DFT results

Crystal & Space group & Method & Minimum first-shell distance around O [Å] & Distance from O to its farthest first-shell neighbor [Å] \\
\hline
monoclinic CaTiGe$_2$O$_7$ & C2, monoclinic & HSE06 & 1.720 & 1.927 \\
monoclinic PbC$_2$O$_4$ & C2/c, monoclinic & r2SCAN+rVV10 & 1.256 & 1.267 \\